- HfSn3Se8 [P2/m], sheet, 2 layers: PBE+D3(BJ) conduction band minimum below the vacuum level 5.68 eV